Calculated properties

Within PBEsol, Ag3 Pt1 in I4/mmm is found to have a bulk modulus B0 of 153 GPa.

a (10-11)-oriented rhombohedral holmium oxide fluoride surface (thickness t = 6.4 Å) was studied in PBEsol, where its total magnetic moment per atom equals 1.33 μ_B/atom.

Within r2SCAN+D3(BJ), a neutral As-site vacancy (VAs) (site 2 of 2) in As2 Ga5 N2 P1 in Cm (supercell size: 30 atoms, reference: pure elements) is found to have an E_f of 1.75 eV.

a (010)-oriented ordered AgTe₀.₅S₁.₅ surface in Cc (thickness t = 11.4 Å) was studied in r2SCAN, where its specific surface energy equals 0.26 J/m^2.

a (001)-oriented Ag1 Bi1 In1 surface in Immm (thickness t = 11.7 Å) was studied in r2SCAN+D4, where its work function Φ equals 4.29 eV.

Within PBEsol, MgAg5Bi2Se8 in P-42m (middle pair) is found to have a density of states N(E) averaged over approximately EF ± 0.4 eV of 0.534 states/eV per atom and a pair interaction energy (negative = attractive) of 0.026 eV.

Within PET-OMat-S+D3(BJ) (machine-learned potential), a (100)-oriented Au1 Cs2 Cu1 I6 surface in I4/mmm (thickness t = 8.1 Å) is found to have a specific surface energy of 0.18 J/m^2.

Within PET-OMat-S (machine-learned potential), the (100) surface of Pt2CuIn in I4/mmm (4.0 Å film) is found to have a specific surface energy of 1.38 J/m^2.

Hg1 S2 Sn1 in R-3m was studied in PBEsol (remark: without LO-TO splitting), where its highest Γ-point phonon frequency equals 338 cm⁻¹.

Neutral interstitial H (Hᵢ) in Ca6 O8 Ru1 in I4/mmm (30-atom simulation cell) was studied in BEEF-vdW (remark: doubtful: the average over energy may be far from the value at the Fermi level itself, and can even change the other way), where its density of states N(E) averaged over approximately EF ± 0.4 eV equals 0.234 states/eV per atom and its spin polarization P close to the Fermi level equals -82.73 %.

a (111)-oriented tricopper silicide surface in Pm-3m (thickness t = 8.3 Å) was studied in HSE06, where its work function Φ equals 4.90 eV.

Within r2SCAN, a (110)-oriented Al5 Ga4 Zn1 surface in P2/m (thickness t = 8.1 Å) (remark: doubtful) is found to have a density of states N(E) averaged over approximately EF ± 0.2 eV of 0.378 states/eV per atom.

CrNiP in Pnma was studied in PBEsol+DMFT (remark: not the ground state), where its largest long-lived d-shell local moment in the paramagnetic state equals 1.541 μB, its largest instantaneous d-electron local moment equals 2.469 μB and its quasiparticle mass enhancement equals 2.851.

FrNa2Li2CuP2 in C2/m was studied in PET-MAD-S 1.6 (machine-learned potential) (remark: doubtful: the cell and its end members may not have kept one structure), where its mixing energy relative to FrNa₂Cu₃P₂ and FrNa₂Li₃P₂ in the R-3m structure equals -26.27 meV/atom.

P substituting for Zn in ZnWO4 in P2/c (1 in 8) was studied in HSE06, where its substitution energy E_sub equals 2.62 eV.

A vanadium dopant on a Te site in alpha-tellurium(IV) oxide in P4₁2₁2 (substituted fraction x = 1/8) was studied in r2SCAN, where its total magnetic moment per cell equals 1 μB and its largest local spin magnetic moment μ_spin equals 0.744 μB.